We ran LDA on ZrIr3Ge4 in Pm, no. 6 and found that its calculated band gap is 0.00 eV.
When the (11-20) surface of BaZrNb2O8 in P-3m1, no. 164 (thickness t = 8.8 Å) is calculated with r2SCAN+D3(BJ)-ATM, the calculated band gap is 0.00 eV.
We ran PBEsol on silicon-site phosphorus (site 2 of 2) in Ge9Si2C in P3m1, no. 156 (1 out of 6) and found that its density of states within about 0.4 eV of the Fermi level is 0.168 states/eV per atom.
When zirconium-site gallium in Ruddlesden-Popper Ba2ZrO4 in I4/mmm, no. 139 (1 out of 5) is calculated with r²SCAN, the substitution energy is 7.19 eV.